Calculated properties

According to r2SCAN+rVV10, monoclinic AlSnTaO6 [P21] has a formation energy of -2.81 eV/atom. At the r2SCAN+rVV10 level, tetragonal CdGeN2 [I-42d] shows a formation energy of -0.16 eV/atom. At the DFT-r2SCAN level, tetragonal Na2BaSiO4 [I-42m] shows a formation energy of -2.68 eV/atom. According to DFT-r2SCAN, monoclinic Zn5O4 [Cm] has a formation energy of -1.43 eV/atom. According to r2SCAN+U+rVV10, CoSnF4 [P-1] has a formation energy of -2.31 eV/atom. According to DFT-r2SCAN, tetragonal Ni2Pd4Ag [I4/mmm] has a formation energy of -0.01 eV/atom. At the DFT-r2SCAN level, monoclinic CoAl3 [C2/m] (treated as non-magnetic) shows a formation energy of -0.36 eV/atom. As measured, CoAl3 (phase not stated) has a formation enthalpy of -36.4 kcal/mol (298 K). According to r2SCAN+rVV10, orthorhombic NbP2Se7 [Cccm] has a formation energy of -0.36 eV/atom.